{"formula": "tBuOH adsorbed on bare Co(0001)", "case": "not dissociated, surface concentration 1.19E14 cm-2", "xc": "vdW-DF2", "remark": "the same calculation in r2SCAN+rVV10 missed its lab check", "electronic adsorption energy ΔE_ads, exothermic negative [eV]": -0.53}
{"formula": "180°-twisted (antiparallel) PtSe2 bilayer whose stacking slides from AbC AcB to AbC BaC", "case": "P_⊥ = 4 GPa, sites bottom → top, anions uppercase", "xc": "r²SCAN+rVV10", "remark": "not checked against measurements", "single-layer 2D elastic constant C11 [N/m]": 81.9, "single-layer 2D elastic constant C12 [N/m]": 22.9}
{"formula": "V_O in amorphous Ga-Zn-O (Ga:Zn = 5:1 at. ratio)", "case": "N = 174 atoms, sample 5", "xc": "HSE06 (relaxed in HSE06)", "remark": "a learned potential made the glass; not checked against measurements; the RPA puts such levels lower in energy", "thermodynamic (+2/0) level measured downwards from the conduction band minimum, with the site optimized separately for each charge state [eV]": 0.45}
{"formula": "rutile SnO2", "case": "Fe(Sn), charge +1, spin 3/2, about D2h symmetry, nucleus: Sn with 6 O at 2.04 to 2.12 Å, 3.17 Å from the atom with the most spin, mean of 2 alike", "xc": "HSE06", "remark": "the ground state is unsure", "net unpaired spin inside the atomic Voronoi polyhedron [electrons]": 0.008, "net s-electron spin within the atom's projector augmented-wave sphere [electrons]": 0.006, "p-orbital spin population in the atom's PAW sphere [electrons]": 0.006}
{"formula": "amorphous 4:2:3 indium-gallium-zinc oxide", "case": "O atom (bonded to 1 In, 1 Ga and 1 Zn; 2.35 Å from the defect) at interstitial H (charge -1; as a hydroxyl; nearest metals Zn at 2.5 Å, In at 2.7 Å, In at 2.7 Å, In at 2.9 Å and Ga at 3.1 Å)", "xc": "r2SCAN", "remark": "not checked against measurements; a learned potential made the glass; it may ionize in a larger cell; metals trap two of the electrons, and in HSE06 such forms are almost never as stable as charge +1; without the cell's charged background, about 0.2 eV higher per unit of positive charge; with the core hole its sign may differ", "O 1s XPS binding energy shift (initial-state approximation) referenced to the mean of all O sites in the defect-free film [eV]": 0.05, "initial-state oxygen 1s core-electron binding energy minus that of the same atom without the defect [eV]": 0.26}
{"formula": "gas-phase reaction MoO2(acac)2 → MoO2(CH3C(O)CHC(CH2)O) + Hacac", "case": "Hacac: acetylacetone (enol), acac: acetylacetonate", "xc": "PBE0-D3(BJ)", "magnitude of the imaginary frequency at the transition state [cm-1]": 1040, "breaking C-H bond distance at the TS [Å]": 1.542, "breaking Mo-O bond distance at the TS [Å]": 2.484, "d_TS(O-H), forming bond [Å]": 1.166}
{"formula": "gas-phase DEA channel GeH(OH) + e⁻ → GeH⁻ + OH", "xc": "r²SCAN-D4//ωB97X-D3(BJ)", "remark": "not checked against measurements", "thermochemical threshold at 0 K [eV]": 2.87}
{"formula": "HfO2 in the amorphous state", "case": "one H2 molecule, one amorphous cell, at its Hf4O4 ring bottleneck, nearest atom 1.28 Å from the center in the gas-free matrix, minimum penetrant–matrix distance H–O 1.48 Å", "xc": "transition-state theory on r²SCAN+rVV10", "remark": "not checked against measurements; a learned potential made the glass; bonds of the glass change; for the intact gas, which may also react with the glass; uncertain by an order of magnitude or more; a real film may be far more permeable", "log10(P in mol/m/s/Pa) for the given cell, dilute-gas regime, 25 °C": -59.0, "log10(P in mol/m/s/Pa) for the given cell, dilute-gas regime, 200 °C": -42.3, "log10(P in mol/m/s/Pa) for the given cell, dilute-gas regime, 400 °C": -33.9}
{"formula": "dissociation step *Ti(HF)NF2 → *TiNF2 + *HF on the (100) facet of TiN terminated by both N and Ti", "xc": "harmonic transition-state theory on r²SCAN+rVV10//rev-vdW-DF2", "remark": "the same calculation in rev-vdW-DF2 missed its lab check on barriers; a bond is so stretched that an adsorbate may be little more than its pieces; freeing the products takes more than this barrier; a reactant or product has no intact minimum", "log₁₀ of the forward rate constant k_f (s⁻¹) at 200 °C": 10.2, "log₁₀ of the forward rate constant k_f (s⁻¹) at 300 °C": 10.7, "log₁₀ of the forward rate constant k_f (s⁻¹) at 400 °C": 11.1}
{"formula": "the second intermediate in the aqueous cleavage of the Ge-O bond of Ge(OH)3-OSiH3 (a cluster model of SiGe's oxide) by HF", "case": "3 further explicit waters, etchant at 1 mol/L, associative path; at this point: adduct", "xc": "B3LYP-D4/C-PCM", "interatomic distance r(Ge-O) for the bond to the departing group [Å]": 2.016, "interatomic distance between Ge and F in the new bond [Å]": 1.840, "angle between the newly formed bond and the leaving-group bond [deg]": 176}
{"formula": "Al substituting for Si at the coincidence interface of C54 TiSi2(001) with Si-terminated 3C-SiC(111)", "case": "substituting for Si 3.2 Å from the interface plane, one solute atom per 0.59 nm², matched at 3:7 surface cells, rotated by 10.7°, SiC strained by 1.6% and 1%, with a the shortest axis and c the longest", "xc": "r2SCAN", "remark": "not checked against measurements; an idealized interface, with no sites tried inside the SiC", "segregation energy relative to a substitutional site in bulk TiSi2 (negative = favorable segregation) [eV]": -0.47}
{"formula": "isolated Si⁰–P⁰ atom pair", "case": "unrestricted formalism, lowest electronic state obtained", "xc": "scalar-relativistic r²SCAN", "remark": "spin-contaminated, so the true ground state's may differ", "2M_S at R = 0.3 Å": 1}
{"formula": "As1 Ga1", "case": "Pt(i)", "xc": "r²SCAN with HSE06 band edges", "remark": "a lower state may be missing; a further charge may be stable", "most positive stable charge [e]": 1, "lowest stable defect charge state [e]": 0.00}
{"formula": "C deposited randomly on bcc W(110) to an areal density of 7.9 atoms nm⁻² and annealed", "case": "averaged over 2 independent structures, in-plane cell area 114 Å²", "xc": "r2SCAN", "remark": "not checked against measurements", "share of surface-reflected electrons that conserve k∥": 0.30, "fraction of electrons undergoing interband reflection": 0.40}
{"formula": "melt-quenched amorphous InGaZnO4 (quench rate 270 K/ps)", "case": "Zn atom (bonded to 4 O; 2.45 Å from the defect) at an O vacancy holding one H (charge +1; as H on metal; the missing O was bonded to 1 In, 1 Ga and 2 Zn; nearest metals Ga at 1.9 Å, In at 2.2 Å, Zn at 2.3 Å, Zn at 2.5 Å and Zn at 3.6 Å)", "xc": "LAK on r²SCAN geometries", "remark": "such values missed their lab check; a learned potential made the glass; includes a lasting rearrangement of the glass; the sign means little, as η is near 1", "nuclear quadrupole coupling constant C_Q of ⁶⁷Zn [MHz]": 21.4}
{"formula": "corundum (Al2O3)", "case": "C(O), charge state -2, free-carrier scattering neglected, defect concentration 1 × 10²⁰ cm⁻³, directionally averaged", "xc": "HSE06 (partly with r²SCAN force constants) + T-matrix and Boltzmann transport", "remark": "the same calculation in r2SCAN missed its lab check on dopants that give free carriers; the defect's scattering is probably a little low; the change in the bonds probably reaches beyond the atoms calculated", "phonon thermal conductivity at 200 K [W/(m K)]": 57.4, "phonon thermal conductivity at 400 K [W/(m K)]": 23.1, "phonon thermal conductivity at 600 K [W/(m K)]": 15.2}
{"formula": "H-terminated Si(001)-(2×1) with one subsurface C atom directly below the reaction site", "case": "reaction Si2H6(g) + H* → SiH3* + SiH4(g) (exchange with a surface group; the molecule's Si atom gives one of its own H atoms to the leaving group, and takes the surface's) at a surface Si atom, surface cell area 2.36 nm²", "xc": "HSE06-D3(BJ)//r²SCAN+rVV10", "remark": "not checked against measurements", "adsorption energy before reaction (negative if bound) [eV]": -0.48, "energy of the separated products relative to the separated reactants [eV]": -0.27, "reaction energy ΔE, separated reactants → adsorbed products (before desorption) [eV]": -0.50, "energy needed to release the adsorbed product into the gas phase [eV]": 0.22}
{"formula": "a free-standing (100) film of 12 cation layers cut from antipolar orthorhombic (Pbca) Hf0.5Zr0.5O2", "case": "indexed on a 10.0 × 5.2 × 5.1 Å cell, Hf and Zr in alternate planes, bare", "xc": "r²SCAN+rVV10", "remark": "this method missed its lab check", "Δd_1,2/d_bulk (cation layers counted from the surface, average of both surfaces) [%]": -2.2, "Δd_2,3/d_bulk (cation layers counted from the surface, average of both surfaces) [%]": 0.1, "Δd_3,4/d_bulk (cation layers counted from the surface, average of both surfaces) [%]": -0.2, "Δd_4,5/d_bulk (cation layers counted from the surface, average of both surfaces) [%]": 0.0, "Δd_5,6/d_bulk (cation layers counted from the surface, average of both surfaces) [%]": -0.1, "Δd_6,7/d_bulk (cation layers counted from the surface, average of both surfaces) [%]": -0.1}
{"formula": "GaN with 33.3% cation-site La doping in the layered-hexagonal (h-BN-type) phase, layers held planar", "case": "+1% biaxial strain relative to the wurtzite phase's (0001) plane, one Ga32La16N48 SQS cell", "xc": "r2SCAN", "remark": "not checked against measurements", "energy above the wurtzite film [meV per formula unit]": 281.0}
{"formula": "amorphous 3:1:2 indium-gallium-zinc oxide", "case": "O atom (bonded to 2 In and 2 Zn; 2.22 Å from the defect) at interstitial H (charge -1; as a hydroxyl; nearest metals Zn at 2.4 Å, Zn at 2.4 Å, In at 2.6 Å, In at 2.7 Å and In at 2.9 Å)", "xc": "LAK on r²SCAN geometries", "remark": "such values missed their lab check; a learned potential made the glass; the structure isn't a minimum in HSE06; it may ionize in a larger cell; metals trap two of the electrons, and in HSE06 such forms are almost never as stable as charge +1; includes a lasting rearrangement of the glass", "¹⁷O NMR quadrupolar coupling parameter C_Q [MHz]": -1.54}
{"formula": "the gas-phase dissociative electron attachment e⁻ + BMeBr → BBr + CH3⁻", "xc": "r²SCAN-D4//ωB97X-D3(BJ)", "remark": "not checked against measurements", "thermochemical threshold at 0 K [eV]": 3.18}
{"formula": "amorphous SiO2 with 4.1 OH per nm²", "case": "butyl(dimethylamino)dimethylsilane adsorbed, 1.45 nm² cell", "xc": "transition-state theory on optB88-vdW//r²SCAN+rVV10", "remark": "not checked against measurements; one patch of a glass that a learned potential made; the slab has a lower form", "Arrhenius activation energy of molecular desorption at 250 °C [eV]": 1.41, "log10 of the molecular desorption rate constant in s⁻¹ at 150 °C": 2.8, "log10 of the molecular desorption rate constant in s⁻¹ at 250 °C": 6.1, "log10 of the molecular desorption rate constant in s⁻¹ at 350 °C": 8.2, "log10 of the molecular desorption rate constant in s⁻¹ at 450 °C": 9.8}
{"formula": "bare tetragonal SrTiO3(001), SrO-ended", "case": "etch step *OH + *OH → *O + H2O(g) (H2O forming from OH and a neighbouring OH; once the site has reacted with 2 HBr), 1.21 nm² cell", "xc": "rev-vdW-DF2//r²SCAN+rVV10", "remark": "not checked against measurements; the product is barely a minimum", "energy of the desorbed gaseous product relative to its adsorbed state [eV]": 1.02}
{"formula": "rock salt AlN with Ga on 8.33% of the cation sites", "case": "stress-free, one quasi-random Al44Ga4N48 cell", "xc": "HSE06 on r²SCAN+rVV10 geometries", "remark": "not checked against measurements", "E_VBM − E_VBM(wurtzite), aligned at the anions [eV]": 0.80, "conduction-band offset relative to the wurtzite phase, aligned at the anions [eV]": 0.73}